- hexagonal MgFeNi2B2 (P62): r²SCAN heat of formation -0.26 eV per atom
- rhombohedral CaFe2Cr3O8 (R-3m): r²SCAN heat of formation -2.23 eV per atom
- Ho4MnS7 (Cm): r²SCAN heat of formation -2.16 eV per atom
- monoclinic Sr2ScPaO6 (P21/c), no spin: r²SCAN heat of formation -3.65 eV per atom
- Cs2BaSn4 (P21/m): PBE heat of formation -0.37 eV per atom
- tau-boride Ni20AlB14: r²SCAN heat of formation -0.28 eV per atom
- trigonal Lu3Zr3B2S4 (P-3m1), no spin: PBE heat of formation -1.38 eV per atom
- MnU2O6 (I4/mmm): r2SCAN+U heat of formation -3.21 eV per atom